Simulation summary

A V atom (in ClH2NOV; bonded to O, N and Cl, and to O of the surface) of the adsorbed product of the step O-VOCl2* + NH3 → O-VOCl(NH2)* + HCl (earlier: VOCl3 binds at O-H and loses Cl as HCl) on (101) face of alpha-cristobalite SiO2 carrying 4.9 hydroxyls per square nanometre as single silanols (areal coverage of 0.61 per square nanometer) was studied in r²SCAN ΔSCF on r²SCAN+rVV10 geometries (remark: not checked against measurements; the product may have lower forms; less sure for a transition metal in a compound), where its initial-state term of the V 2p3/2 core-level binding-energy shift relative to V with one O and 3 Cl neighbours in gaseous VOCl3 equals -0.47 eV.